Compound, Space group, Functional, Remark, Density of states within about 0.2 eV of the Fermi level [states/eV per atom], Spin polarisation near the Fermi level [%], Largest spin moment on one atom [μB], lab value
AlRhU, P-62m, DFT-PBEsol, -, 1.689, 50.12, 1.554, "ordered moment 0.94 μB (ZrNiAl type, for U, polarized neutron diffraction)"
InPd4Mn3, I4/mmm, DFT-PBEsol, not the ground state, 0.498, -37.11, 3.883, -